DFT results

a (110)-oriented CsCl-type HfOs surface (4.6-Å-thick slab) was studied in PW91 (remark: doubtful), where its D(E) averaged from about 0.2 eV below to about 0.2 eV above EF equals 0.602 states/eV per atom. Li3Ag in Fm-3m was studied in AM05, where its D(E) averaged from about 0.2 eV below to about 0.2 eV above EF equals 0.372 states/eV per atom and its ⟨vF⟩ equals 7.651 10⁵ m/s. A (110) film of MnPtSb (with a thickness of about 11 Å) was studied in DFT-PBEsol, where its D(E) averaged from about 0.2 eV below to about 0.2 eV above EF equals 0.428 states/eV per atom, its electron spin polarization in an energy window around EF equals 34.97 % and its largest atomic spin magnetic moment equals 3.910 Bohr magnetons. a (112̄0)-oriented TiNbRu₄Al₂ surface in R3̄m, rhombohedral (6.4-Å-thick slab) was studied in DFT (r2SCAN), where its D(E) averaged from about 0.2 eV below to about 0.2 eV above EF equals 0.585 states/eV per atom. a (101̄0)-oriented VMoN₂ surface in P3̄m1, trigonal (9.6-Å-thick slab) was studied in DFT (r2SCAN), where its D(E) averaged from about 0.2 eV below to about 0.2 eV above EF equals 0.467 states/eV per atom. a (100)-oriented WRuO₄ surface in Cmmm, orthorhombic (13.6-Å-thick slab) was studied in DFT (r2SCAN), where its D(E) averaged from about 0.2 eV below to about 0.2 eV above EF equals 0.555 states/eV per atom. Within DFT (r2SCAN), a (110)-oriented FePtNi₂ surface in Pmmm, orthorhombic (8.5-Å-thick slab) is found to have a D(E) averaged from about 0.2 eV below to about 0.2 eV above EF of 0.885 states/eV per atom, an electron spin polarization in an energy window around EF of -60.95 % and a largest atomic spin magnetic moment of 3.297 Bohr magnetons. Within DFT-PBEsol, a (101̄0)-oriented Hf₂S surface in P6₃/mmc, hexagonal (5.8-Å-thick slab) is found to have a D(E) averaged from about 0.2 eV below to about 0.2 eV above EF of 1.212 states/eV per atom. Within DFT (LDA), the (0001) surface of Sr3CrN3 in P63/m (13.0 Å film) (remark: doubtful: a reported test of magnetic order or of stability may not show what is said of it) is found to have a D(E) averaged from about 0.2 eV below to about 0.2 eV above EF of 0.250 states/eV per atom. Ti₃MoN₂ in Imm2, orthorhombic was studied in DFT (LDA), where its D(E) averaged from about 0.2 eV below to about 0.2 eV above EF equals 0.721 states/eV per atom. Within DFT-PBE, a (101)-oriented Mn₂B surface in I4/mcm, tetragonal (4.8-Å-thick slab) (remark: doubtful) is found to have a D(E) averaged from about 0.2 eV below to about 0.2 eV above EF of 1.335 states/eV per atom. a (010)-oriented PdAuSn₈ surface in C222, orthorhombic (5.8-Å-thick slab) was studied in DFT (r2SCAN), where its D(E) averaged from about 0.2 eV below to about 0.2 eV above EF equals 0.168 states/eV per atom. The (001) surface of Mn2Fe3 in C2/m (8.8 Å film) was studied in DFT-PBEsol, where its D(E) averaged from about 0.2 eV below to about 0.2 eV above EF equals 1.150 states/eV per atom, its electron spin polarization in an energy window around EF equals 27.24 % and its largest atomic spin magnetic moment equals 3.298 Bohr magnetons. a (110)-oriented NiAgCu₂Al₂ surface in P4mm, tetragonal (8.6-Å-thick slab) was studied in AM05 (remark: doubtful), where its D(E) averaged from about 0.2 eV below to about 0.2 eV above EF equals 0.343 states/eV per atom. Within DFT-PBE, the (010) surface of MnCoP in Pnma (3.4 Å film) is found to have a D(E) averaged from about 0.2 eV below to about 0.2 eV above EF of 0.908 states/eV per atom, an electron spin polarization in an energy window around EF of -16.41 % and a largest atomic spin magnetic moment of 3.052 Bohr magnetons. Within DFT-PBE, a (112̄0)-oriented TiNbAlC surface in P3̄m1, trigonal (7.7-Å-thick slab) is found to have a D(E) averaged from about 0.2 eV below to about 0.2 eV above EF of 0.649 states/eV per atom. Within DFT-PBE, a (100)-oriented monoclinic WP₂ surface (7.4-Å-thick slab) is found to have a D(E) averaged from about 0.2 eV below to about 0.2 eV above EF of 0.546 states/eV per atom. a (110)-oriented α-WSi₂ surface (9.1-Å-thick slab) was studied in DFT-PBE, where its D(E) averaged from about 0.2 eV below to about 0.2 eV above EF equals 0.485 states/eV per atom. Within DFT-PBEsol, a (10-10) film of AuCuSb2 (about 11 Å thick, with Ag for the outermost Sb) (remark: doubtful) is found to have a D(E) averaged from about 0.2 eV below to about 0.2 eV above EF of 0.361 states/eV per atom. a (110)-oriented L10 NiFe surface (10.5-Å-thick slab) was studied in WC, where its D(E) averaged from about 0.2 eV below to about 0.2 eV above EF equals 0.876 states/eV per atom and its largest atomic spin magnetic moment equals 2.912 Bohr magnetons. Within AM05, LaB₆ in Pm3̄m, cubic is found to have a D(E) averaged from about 0.2 eV below to about 0.2 eV above EF of 0.126 states/eV per atom. Within DFT-PBEsol, a (112̄0)-oriented Hf₂Ti₂C₃N surface in R3̄m, rhombohedral (4.7-Å-thick slab) is found to have a D(E) averaged from about 0.2 eV below to about 0.2 eV above EF of 0.423 states/eV per atom. a (010)-oriented alpha-Ga surface (7.7-Å-thick slab) was studied in PBE+rVV10L (remark: doubtful), where its D(E) averaged from about 0.2 eV below to about 0.2 eV above EF equals 0.441 states/eV per atom. Ni₂GeSi in P2₁, monoclinic was studied in DFT-PBE, where its D(E) averaged from about 0.2 eV below to about 0.2 eV above EF equals 0.350 states/eV per atom.